{"formula": "Ge(100)(2×1)-H (one H atop each dimer atom) with 4.7 Br per nm² substituted for H", "case": "removal of one surface atom as GeBr4(g), periodic surface cell, 1.28 nm² in area", "xc": "rev-vdW-DF2//r²SCAN+rVV10", "remark": "not checked against measurements; an upper bound", "ΔE_removal at the most favorable site found, with any ligands drawn from the surface [eV]": 4.15}